| Crystal | Space group | Case | Method | Remark | Surface formation energy [J/m2] | experiment |
|---|---|---|---|---|---|---|
| ScRuNiZn | F-43m | (110) surface, 6.4 Å film | GGA-PBEsol | - | 1.80 | - |
| Y2GaTe | R-3m | (10-10) surface, 9.3 Å film | HSE | doubtful: it includes the strain energy of another functional's geometry | 1.11 | - |
| Mg2PdSc2(110) | I4/mmm | 4.6 Å thin film | GGA-PBEsol | - | 1.08 | - |
| AsBaO6V(11-20) | P312 | 7.5 Å thin film | HISS | doubtful: it includes the strain energy of another functional's geometry | 0.46 | - |
| Co3FeNi8(10-10) | P-31m | 11.0 Å thin film | MEAM (force field) | - | 2.00 | - |
| iron(11-20) | P6/mmm | 7.6 Å thin film | MEAM (force field) | - | 2.14 | Fe (phase not stated): mean surface energy = 2.1 J/m² (generally measured just below melting point) |
| Al2NY6(111) | Fm-3m | 5.5 Å thin film | r²SCAN+SOC | doubtful: it includes the strain energy of another functional's geometry | 1.10 | - |
| Ag4In | R-3m | (0001) surface, 11.7 Å film | r²SCAN+SOC | doubtful: it includes the strain energy of another functional's geometry | 0.99 | - |
| Ti4ZnGeC2 | P-6m2 | (11-20) surface, 4.6 Å film | GGA-PBEsol | - | 2.48 | - |
| C3Nb2TaTi(11-20) | R3m | 4.7 Å thin film | r²SCAN | - | 3.37 | - |
| Rh3GeBi2 | Cmc21 | (010) surface, 10.1 Å film | GGA-PBEsol | doubtful: the cell, or its vacuum, may be too small for this result | 1.09 | - |
| CaLa2Zn(001) | Immm | 6.1 Å thin film | PET-OMAD-S (machine-learned potential) | - | 1.12 | - |
| Ga2HfZr(100) | I-4m2 | 9.6 Å thin film | MACE-MPA-0 (machine-learned potential) | - | 1.83 | - |
| In2Ir(100) | I4/mcm | 12.8 Å thin film | GAM | doubtful: it includes the strain energy of another functional's geometry | 1.07 | - |
| CrGa2Ir(110) | Fm-3m | 4.3 Å thin film | GGA-PBEsol | - | 1.55 | - |
| CoNi2Pd(11-20) | R3m | 7.7 Å thin film | EAM (force field) | - | 1.84 | - |
| Sr4Pt2Au | R-3m | (0001) surface, 8.5 Å film | SCAN+rVV10 | doubtful: it includes the strain energy of another functional's geometry | 0.56 | - |
| Ca3InMg(001) | Cmcm | 10.9 Å thin film | GGA-PBEsol | - | 0.65 | - |
| BaPt4Si4(001) | I4/m | 9.2 Å thin film | GGA-PBEsol | - | 1.16 | - |
| Hf2TiSi2 | P4/mbm | (100) surface, 10.1 Å film | r²SCAN | - | 2.59 | - |
| AgAu5Pd6(001) | P2/m | 6.9 Å thin film | PET-MAD-S 1.6 (machine-learned potential) | - | 1.21 | - |
| NiSn3(10-10) | P63/m | 12.2 Å thin film | PET-OMat-S (machine-learned potential) | - | 0.30 | - |
| Au4Sc5Zr(101) | P4/mmm | 9.8 Å thin film | mBEEF | doubtful: it includes the strain energy of another functional's geometry | 1.55 | - |
| S2SnSr(010) | P21/m | 4.1 Å thin film | GGA-PBEsol | - | 0.46 | - |